1. CsBi2F7, (100) film, about 7 Å thick (on the ordered crystal's own axes), with Br for the outermost F: HSE ionization potential 7.90 eV
2. Li2O (space group Pnma), (010) surface, 7.7 Å film: r²SCAN ionization potential 4.05 eV